DFT results

Nb6ZrV2Cr3 (#65)
functional: PBEsol
bulk elastic modulus: 182 GPa

Nb3WMo4 (#123)
functional: r²SCAN
a-axis lattice constant: 3.201 Å
cell length c: 12.84 Å

ordered Sc0.4In0.2Al0.4N (#44), (0 1 0) face, 6.6 Å thick layer
functional: PBEsol
E_vac − E_VBM: 4.20 eV

zircon-type LuVO4 (I41/amd), Pb substituting for Lu, 1 in 6
functional: r²SCAN
energy of substitution: 8.54 eV

cinnabar (HgS) (P3221), W substituting for Hg, 1 in 12
functional: PBEsol
remark: doubtful: it includes the strain energy of another functional's geometry
energy of substitution: 1.50 eV

beta-Ti3Au (#223), In at the Ti position (In(Ti)), site fraction 1/24
functional: r2SCAN+SOC
mean density of states in a window of roughly ±0.4 eV centred on E_F: 1.005 states/eV per atom

Y5AgIn4 (#123), (1 0 1) face, 10.5 Å thick layer
functional: r²SCAN
surface energy σ: 1.25 J m-2

CuPdBiSe3 (P212121), (010) surface, 7.9 Å film
functional: rMS-RPBEl
E_vac − E_VBM: 4.99 eV

Fe3Si (Fm-3m), As substituting for Fe (next to 4 Fe and 4 Si), 1 in 24
functional: r²SCAN
a-axis lattice constant: 5.676 Å
⟨d_NN⟩ (dopant site, 8-fold coordination): 2.590 Å
ΔV/V (per-atom volumes): 2.965 %

CuTiGe (#186)
functional: PBEsol
V/N: 14.1 Å³ per atom

ordered Ba0.8Ca0.2Te (#166), (11-20) face, 7.2 Å thick layer
functional: HISS
computed band gap E_g: 1.86 eV

Pb4SnS3Se2 (#8)
functional: SevenNet-0 (machine-learned potential)
V/N: 28.0 Å³ per atom